* Hf4Ti3IrSi8 (space group Pm), neutral Si vacancy (site 6 of 8), 32-atom cell, from the pure elements: PET-OMat-S (machine-learned potential) formation energy E$_f$ 1.48 eV
* Y2TaNbO8 (space group P2), neutral Y vacancy (site 1 of 2), 24-atom cell, from the pure elements: PET-OMat-S (machine-learned potential) formation energy E$_f$ 14.19 eV
* CoNiAl2 (space group P4/mmm), (110) surface, 8.2 Å film: DFT-LDA net magnetization 0.00 μB per atom
* LaNiGa2 (space group Cmmm), (100) surface, 10.7 Å film: DFT (PBE) vacuum work function 3.76 eV
* Cu$_4$IBr$_3$ (space group P-43m): DFT (PBEsol) highest phonon frequency at q = 0 for the cell used in the calculation 168.4 cm⁻¹, CuI–CuBr mixing energy (F-43m endmembers as reference) 4.955 meV per atom
* K4Se5S (space group Cm): r2SCAN+D3(BJ) highest phonon frequency at q = 0 for the cell used in the calculation 346.7 cm⁻¹, K$_2$S$_3$–K$_2$Se$_3$ mixing energy (Cmc21 endmembers as reference) 17.00 meV per atom
* GeSi2N4 (space group Imma), neutral Ge vacancy, 28-atom cell: DFT (PBEsol) (remark: doubtful: the moment doesn't fit the electron count, so bands are partly filled on this k-mesh) total magnetic moment per cell 0.810 Bohr magnetons, largest local magnetic moment (spin contribution) 0.158 Bohr magnetons
* Ag$_5$PS$_4$Cl$_2$ (space group Amm2), S-site Br (4-fold site), 1 in 12: DFT (PBEsol) lattice parameter a 7.436 Å, unit-cell parameter b 11.08 Å, unit-cell edge length c 6.078 Å, ⟨d$_{NN}$⟩ at the dopant site 2.677 Å, volume change per atom 1.719 %
* TaNbTe$_8$ (space group P422): DFT (PBEsol) (remark: doubtful: the cell and its end members may not have kept one structure) NbTe$_4$–TaTe$_4$ mixing energy (P4/mcc endmembers as reference) -0.858 meV per atom
* Si3C2Ge (space group C2): DFT (PBE) ΔH$_f$ 0.24 eV/atom
* 2H-copper gallium oxide(10-10) surface (space group P6$_3$/mmc), 10.2 Å film: B3LYP+D4 calculated electronic band gap 2.58 eV [expt.: bulk CuGaO2 (phase not stated): optical gap = 3.6 eV (direct absorption edge, at F and L points)]
* ZrRuN$_2$(11-20) surface (space group R-3m), 6.6 Å film: PET-OMat-S+D3(BJ) (machine-learned potential) γ$_{surf}$ 3.10 J/m2
* Ta$_2$WMoAl$_{12}$ (space group Pmmm): LAK (remark: doubtful: it includes the strain energy of another functional's geometry) ΔH$_f$ -0.30 eV/atom
* In$_3$PAs$_2$ (space group C2): DFT-LDA lattice parameter a 13.29 Å, unit-cell parameter b 5.942 Å, unit-cell edge length c 8.421 Å, theoretical density 5.527 g cm⁻³, average nearest-neighbor distance ⟨d$_{NN}$⟩ 2.555 Å, ∠(a, c) of the conventional cell 108.4 degrees
* HfTiO$_4$ (hafnium titanate) (space group Pmma), (100) facet, 7.8 Å film: HSE06 hybrid DFT CBM depth below vacuum 3.88 eV
* HfNbC$_2$(11-20) surface (space group P-6m2), 9.6 Å film: DFT-LDA (remark: doubtful: it includes the strain energy of another functional's geometry) γ$_{surf}$ 3.93 J/m2
* rock-salt lanthanum monoselenide(001) surface (space group Fm-3m), 18.3 Å film: PBE+D4 (remark: doubtful: it includes the strain energy of another functional's geometry) γ$_{surf}$ 0.68 J/m2
* SnPtS$_2$Se$_2$ (space group P3m1), S-site Cl (site 2 of 2), 1 in 8: BLYP (remark: doubtful) total magnetic moment per cell 0.123 Bohr magnetons, largest local magnetic moment (spin contribution) 0.011 Bohr magnetons
* Rb2Cu2Ti2P3N (space group Fmm2): MACE-MPA-0 (machine-learned potential) ΔH$_f$ -0.58 eV/atom
* Ga3As2Sb (space group Imm2), (010) surface, 18.6 Å film: DFT (PBEsol) CBM depth below vacuum 4.05 eV
* PdPtS$_2$ (space group I4$_1$22): DFT (PBEsol) atomic volume 18.3 Å^3/atom
* Bi$_2$ZrWO$_8$ (space group C2), neutral O vacancy (site 1 of 4), 24-atom cell, from the pure elements: BLYP (remark: doubtful: it includes the strain energy of another functional's geometry) formation energy E$_f$ 4.31 eV
* CuRh$_2$S$_4$ (space group I4$_1$/amd), neutral S vacancy, 28-atom cell: PW91 near-Fermi-level density of states (DOS, window half-width ≈ 0.4 eV) 0.459 states/eV per atom
* BiSbTe3 (space group R3m), sheet, 1 layer: HSE06@PBE (remark: doubtful) ionization energy 5.22 eV
* Sn$_3$GeS$_4$Se$_4$ (space group P3m1): PBE+D3(BJ) (remark: doubtful) ε$_∞$ (isotropic average) 11.14, long-wavelength refractive index n$_∞$ averaged over polarisation directions 3.338
* C (carbon), Si substitutional in a sheet, under +3.2% of biaxial strain in its plane, 1 in 32: DFT (PBEsol) lattice parameter a 2.541 Å, out-of-plane distance between the outermost atoms 0.000 Å, average of the 3 shortest interatomic distances from the doping site 1.704 Å, per-atom area change ΔA/A$_0$ 0.000 %
* Ti$_4$Co$_4$SbAs$_3$ (space group P-43m), Ti-site Ta (site 1 of 2), 1 in 8: DFT (PBE) calculated width of the largest electronic gap close to E$_F$ 1.186 eV, calculated energy separation between the highest filled and lowest empty states 0.000 eV
* SnSi$_3$(11-20) surface (space group P3m1), 6.0 Å film, hydrogen-capped: HSEsol CBM depth below vacuum 2.84 eV
* InGaPSb (space group P3m1), Ga-site Sn, under +2% of biaxial strain in the (0001) plane (on the ordered crystal's own axes), 1 in 9: DFT (PBE) lattice parameter a 4.359 Å, unit-cell edge length c 7.116 Å, average of the 4 shortest interatomic distances from the doping site 2.798 Å, volume change per atom 0.167 %
* PtPdNi2 (space group Pmmm), (110) surface, 8.7 Å film: DFT (PBE) near-Fermi-level density of states (DOS, window half-width ≈ 0.2 eV) 1.625 states/eV per atom, spin polarization near E$_F$ -67.32 %, largest local magnetic moment (spin contribution) 0.875 Bohr magnetons
* ScInN$_2$(11-20) surface (space group R-3m), 8.2 Å film: MACE-MPA-0+D3(BJ) (machine-learned potential) γ$_{surf}$ 2.29 J/m2
* SnGe2Si3N8 (space group Pm), neutral Si-on-Ge antisite (site 1 of 2), 42-atom cell, from the pure elements: r2SCAN meta-GGA (remark: doubtful: the cell isn't fully relaxed) formation energy E$_f$ -2.64 eV